Simulation summary

compound  symmetry  case  theory  remark  result
K₄Ag₂SbBi  Amm2, orthorhombic  -  DFT-HSE06  -  E_form -0.43 eV/atom
SrMg2H6  P-31m  Au substituting for Mg, 1 in 6  MVS  -  cell spin magnetic moment 1 μB; highest spin magnetic moment among all atomic sites 0.305 μB
V₂MoSe₆  C2/m, monoclinic  2D slab, 2 layers  DFT (LDA)  doubtful  DOS near EF (about ±0.2 eV) 0.376 states/eV per atom
TaMo7  R-3m  W substituting for Mo (site 2 of 4), 1 in 28  r²SCAN+SOC  -  DOS near EF (about ±0.4 eV) 0.484 states/eV per atom
CuPS₃  P4₂/mnm, tetragonal  silicon substitutional on phosphorus, 1 in 8  r²SCAN+SOC  doubtful: it includes the strain energy of another functional's geometry  substitution energy E_sub -1.13 eV
Sc₄Pd₂AuGa (10-10) surface  R-3m, rhombohedral  4.0 Å film  DFT-HSE06  -  calculated band gap Eg 0.00 eV
Ag4Sn  I4/m  (110) surface, 9.2 Å film  DFT-r2SCAN  -  surface energy per unit area 0.95 J/m2
Cd3SnS4  P4/mmm  Se substituting for S (next to 5 Cd and 1 Sn), 1 in 16  r²SCAN+SOC  -  DOS near EF (about ±0.4 eV) 0.100 states/eV per atom
Si₂Te₂I  P-1, triclinic  -  DD-r²SCANH  -  calculated largest gap near EF 2.296 eV; calculated HOMO-LUMO gap 2.296 eV
La4N2O3  C2/m  (010) surface, 7.3 Å film  SevenNet-0+D3(BJ) (machine-learned potential)  -  surface energy per unit area 1.10 J/m2
La₃IrNi₂Zn₃  -  (10-10)-oriented film, about 12 Å thick (on the ordered crystal's own axes)  HSE12  -  calculated band gap Eg 0.00 eV
Cu₂ZnSnSe₄  I-42m, tetragonal  silicon substitutional on selenium, 1 in 16  DFT (LDA)  doubtful: it includes the strain energy of another functional's geometry  substitution energy E_sub 2.06 eV
GaAl₂As₃  Pmn2₁, orthorhombic  -  PET-OMAD-S (machine-learned potential)  -  frequency of the lowest Γ-point optical mode (negative values denote imaginary frequencies) 56.43 cm-1
OsSbTe  P21/c  (100) surface, 12.1 Å film  DFT-HSE06  -  electron affinity 4.49 eV
Sr₂MgGa₃Sn₄  P-4m2, tetragonal  neutral magnesium-on-strontium antisite defect, 30-atom cell, from the pure elements  MACE-MPA-0 (machine-learned potential)  doubtful: it relaxed to a cell whose proportions differ from the given one's by over 8%  energy of formation 2.06 eV
ScPdNiGa  F-43m, cubic  tantalum substitutional on scandium, 1 in 8  DFT-r2SCAN  -  DOS near EF (about ±0.4 eV) 0.565 states/eV per atom
HgPH3  P21/m  -  HISS+SOC  -  strong-absorption onset (α = 10 μm⁻¹) 2.668 eV; reflectivity at 589 nm 19.18 %; n at 589 nm 2.558; extinction coefficient at 589 nm 0.000; n at 193 nm 1.346; extinction coefficient at 193 nm 0.929
SrPdSi (0 0 1) surface  P2₁3, cubic  13.0 Å film  DFT-PBEsol  -  surface energy per unit area 1.19 J/m2
HfRhSn  P-62c  neutral Rh vacancy (10-fold site), 36-atom cell, from the pure elements  DFT-PBEsol  -  energy of formation 2.75 eV
K₂PdH₃Cl  Amm2, orthorhombic  -  PET-OMat-S (machine-learned potential)  -  cell volume per atom 20.2 Å3/atom
LaPdCd  P31m, trigonal  gold substitutional on palladium (next to 3 Cd and 6 La), 1 in 9  PET-OMAD-S (machine-learned potential)  -  substitution energy E_sub 0.09 eV
Mg3Cd3Zn2O8  Amm2  -  SCAN  -  calculated largest gap near EF 1.008 eV; calculated HOMO-LUMO gap 1.008 eV
Ta₂MoMn  P4/mmm, tetragonal  -  DFT-HSE06  doubtful: it includes the strain energy of another functional's geometry  E_form 0.15 eV/atom
PdAu₃Sn₆  P2₁/c, monoclinic  -  DFT-r2SCAN  -  bulk modulus B0 66 GPa